Ge-doped t-ZrO2 (P42/nmc) with 3.12% cation substitution and 3.12% of O sites vacant, the vacancies left uncompensated, zero pressure, one Zr31GeO62 SQS / DFT-PBEsol (remark: not checked against measurements) / orientationally averaged ε∞ 6.01
(Ga, Ta)-codoped t-HfO2 (P42/nmc) with dopants on 12.5% and 12.5% of cation sites, respectively, zero pressure, one Hf24Ga4Ta4O64 SQS / DFT-PBEsol (remark: not checked against measurements; the tetragonal cell is distorted, and is tetragonal only on average; the cell is held, and may deform if free) / orientationally averaged ε∞ 5.15
HfO2:Fe (Pca2₁, 18.8% cation-site substitution, 4.69% of O sites vacant for charge balance), zero pressure, one Hf26Fe6O61 SQS / DFT-r2SCAN (remark: not checked against measurements) / orientationally averaged ε∞ 4.99
W-doped t-Hf0.5Zr0.5O2 (P42/nmc) with 6.25% of cation sites substituted and 3.12% of cation sites vacant for charge compensation, zero pressure, one Zr15Hf14W2O64 SQS / DFT-HSE06 (remark: not checked against measurements; the tetragonal cell is distorted, and is tetragonal only on average) / orientationally averaged ε∞ 4.56
Mo-doped t-Hf0.5Zr0.5O2 (P42/nmc) with 12.5% of cation sites substituted and 6.25% of cation sites vacant for charge compensation, zero pressure, one Zr14Hf12Mo4O64 SQS / DFT (LDA) (remark: not checked against measurements; the tetragonal cell is distorted, and is tetragonal only on average) / orientationally averaged ε∞ 5.66
Co-doped m-Hf0.5Zr0.5O2 (P21/c), 6.25 cat% Co, with 3.12% compensating O vacancies, zero pressure, one Hf15Zr15Co2O62 SQS / DFT-PBEsol (remark: not checked against measurements) / orientationally averaged ε∞ 5.17
polar orthorhombic (Pca21) ZrO2 with Gd on 6.25% of the cation sites, Si on 3.12% of the cation sites and compensating vacancies on 1.56% of the O sites, stress-free, one quasi-random Zr29Gd2SiO63 cell / DFT (LDA) (remark: not checked against measurements) / orientationally averaged ε∞ 5.35
Ce-substituted Pca2₁ Hf0.5Zr0.5O2, 25% of cation sites, zero pressure, one Hf12Zr12Ce8O64 SQS / DFT (LDA) (remark: not checked against measurements; the polar phase is strongly distorted) / orientationally averaged ε∞ 5.97
HfO2 in the tetragonal P42/nmc phase with 50% zirconium substitution on the cation sublattice, zero pressure, one Hf16Zr16O64 SQS / DFT (LDA) (remark: not checked against measurements) / orientationally averaged ε∞ 5.41
HfO2:Pb (Pca2₁, 3.12% cation-site substitution, 1.56% of O sites vacant for charge balance), zero pressure, one Hf31PbO63 SQS / DFT-r2SCAN (remark: not checked against measurements) / orientationally averaged ε∞ 4.77
t-Hf0.5Zr0.5O2:Zn (P42/nmc) with 9.38% Zn on the cation sublattice and 4.69% charge-compensating V_O on the O sublattice, zero pressure, one Zr15Hf14Zn3O61 SQS / r2SCAN+rVV10 (remark: not checked against measurements; the tetragonal cell is distorted, and is tetragonal only on average) / orientationally averaged ε∞ 4.80
tetragonal (P42/nmc) Hf0.5Zr0.5O2 with La on 12.5% of the cation sites and compensating vacancies on 3.12% of the O sites, clamped to the polar phase's (111) plane at 0% biaxial strain, in its own lowest orientation, one quasi-random Hf14Zr14La4O62 cell / DFT-r2SCAN (remark: not checked against measurements; the tetragonal cell is distorted, and is tetragonal only on average) / orientationally averaged ε∞ 4.81